First-principles data

r2SCAN+rVV10 gives the reaction Ru(EtCp)2 → Ru(EtCp)* + EtCp* (Ru(EtCp)2 = bis(ethylcyclopentadienyl)ruthenium) at a full inhibitor layer of aniline (bound by aniline → C6H6N* + ½ H2; 2.6 per nm²) on clean molybdenum (110) surface (1.54 nm² of surface per supercell) (remark: not checked against measurements; from a constrained structure, not a true saddle) a transition-state energy (relative to the separated reactants) of 6.19 eV, an activation barrier (from the adsorbed state) of 7.00 eV and a shift of the transition-state energy by the inhibitor (inhibited less uninhibited surface, each at its best site) of 8.67 eV.
one-shot HSE06 on r2SCAN+rVV10 orbitals and geometries gives a free-standing (101) film of 3 cation layers cut from monoclinic (P21/c) ZrO2 (bare) (remark: not checked against measurements; it may have no barrier to the lower form; only metastable; the k-mesh can miss a band edge) an electron affinity (from the bulk band edge, mean of both faces) of 3.00 eV.
optB88-vdW//rev-vdW-DF2 gives cyclo[CCCCHCHCH] adsorbed on Al-terminated RuAl(100) (remark: the same calculation in rev-vdW-DF2 missed its lab check) a formation energy (against CH4(g) and H2(g)) of 7.32 eV.
r2SCAN with half a core hole predicts that an O atom (neighbours Ga at 1.83 Å (which has 4 O), Zn at 1.95 Å (4 O), In at 2.21 Å (6 O), Zn at 2.26 Å (4 O); 2.95 Å from the defect) at an O vacancy (charge 0; the missing O was bonded to 1 In, 1 Ga and 1 Zn; nearest metals Ga at 1.6 Å, Zn at 1.8 Å, In at 2.0 Å, Zn at 3.4 Å and Ga at 3.5 Å) in a-InGaZnO (In:Ga:Zn = 1:2:1) (remark: such values missed their lab check; a learned potential made the glass) has a shift of the onset of the O K-edge absorption (relative to the same atom without the defect) of -0.16 eV and a shift of the centroid of the O K-edge absorption (relative to the same atom without the defect) of -0.07 eV.
RPBE on rescaled PBEsol geometries predicts that triangular 6-atom Ru islands on the (0001) surface of Ru in P63/mmc (unreconstructed, one layer high on the crystal's own sites, 6×6 cell, one bounded by A steps (square microfacets) and one by B steps (triangular microfacets)) (remark: not checked against measurements; includes the corners and the periodic images) has an energy of the A-step island minus the B-step island's of 767 meV and an energy of the A-step island minus the B-step island's (per atomic spacing of perimeter) of 73.8 meV.
DD-RSH-CAM gives an interstitial Ti atom (Tiᵢ) in B₄C in Cm, no. 8 (remark: a lower state may be missing; this method missed its lab check) a lowest stable charge of -2 e.
ωB97M(2)//PBE0-D3(BJ) gives the gas-phase reaction NiCl2(OH2) → NiCl2 + H2O (remark: this method missed its lab check) a bond dissociation enthalpy at 298 K of 74.4 kJ/mol.
RPBE at r2SCAN's lattice predicts that a C antisite on the Si site (C(Si)) in 3C-CSi in F-43m, no. 216 (3C, q = 0, Td) has a mean distance from C to 4 C neighbours (for the defect's C) of 1.670 Å.
LAK on r2SCAN geometries gives a Ga atom (bonded to 4 O; 2.41 Å from the defect) at interstitial H (charge +1; as a hydroxyl; nearest metals Ga at 2.4 Å, In at 2.6 Å, In at 2.9 Å, In at 2.9 Å and In at 3.1 Å) in a-InGaZnO (In:Ga:Zn = 3:2:1) (remark: such values missed their lab check; a learned potential made the glass; includes a lasting rearrangement of the glass) a quadrupole coupling C_Q of ⁷¹Ga of 20.2 MHz.
r2SCAN on r2SCAN+rVV10 geometries gives a Cl atom (bonded to Zr, and to Ir of the surface; one of 3 alike) of intact adsorbed ZrCl4 on adsorbate-free Ir(111) (adsorbed at an areal density of 0.98/nm²) a Bader charge of Cl (ground state) of -0.53 e, a Bader charge of Cl (with the core hole, counting its charge) of -0.01 e, an adsorbate's gain of Bader electrons with the core hole (which overstates the charge transfer) of 0.60 and a range of the initial-state Cl 2p3/2 shifts over the like atoms (highest less lowest) of 0.17 eV.
transition-state theory on r2SCAN+rVV10 gives tricarbonyl(trimethylenemethane)ruthenium adsorbed on a full inhibitor layer of butanethiol (bound by BuSH → C4H9S* + ½ H2; 5.6 per nm²) on bare TiN(100) slab (1.78 nm² supercell, gas pressure 10 Pa) (remark: not checked against measurements; its electronic state is in doubt; the reference layer relaxed to a lower form; with estimated vibrations) a log10 of the equilibrium fractional coverage by the intact molecule, ignoring reactions (250 °C) of -11.5.
HISS gives F interstitial in low-density amorphous InGaZnO₄ (5.24 g/cm³) (site where it relaxes to a fluoride ion in the -1 charge state, F coordinated to Zn (1.96 Å) and In (2.17 Å), Fermi level at the CBM, relative to ½F₂) (remark: a learned potential made the glass; not checked against measurements; one site in one model) a formation energy (charge -1) of -3.95 eV.